Computed values

PbIn3F5 (R32, no. 155) was studied in optB86b-vdW, where its volume per atom equals 17.7 A^3/atom.
Within r2SCAN, averaged at 300 K, lead hafnium oxide (PbHfO3) (Ima2, no. 46) is found to have a mean hole effective mass mh* of 0.76 m_0.
Within GGA-PBEsol, NiSi4 (R3m, no. 160) is found to have a formation enthalpy of -0.16 eV/atom.
Within HSE, BaAuSb (P63/mmc) is found to have a calculated bandgap energy of 0.00 eV.
TlPt2S3 (P-3m1, no. 164) was studied in HSE, where its calculated minimum direct band gap equals 1.76 eV, its volumetric mass density equals 8.33 g/cc and its formation energy with respect to competing phases equals -37 meV per atom.
Within r2SCAN+rVV10, LaAuSb (P-6m2, no. 187) is found to have a volumetric mass density of 9.43 g/cc, a formation energy with respect to competing phases of 62 meV per atom, a cohesive energy of 4.66 eV/atom and a density of states at the Fermi energy of 0.26 per eV per atom.
Experimentally, CaSnO3 (perovskite type, Pnma) has a density of 5.572 g/cm³ (X-ray cell volume). Within r²SCAN, calcium metastannate (CaSnO3) (R3c, no. 161) is found to have a volumetric mass density of 5.43 g/cc, a formation energy with respect to competing phases of 27 meV per atom and a cohesive energy of 5.25 eV/atom.
Y2ZnO4 (I4/mmm, no. 139) was studied in r²SCAN, where its formation enthalpy equals -3.08 eV/atom.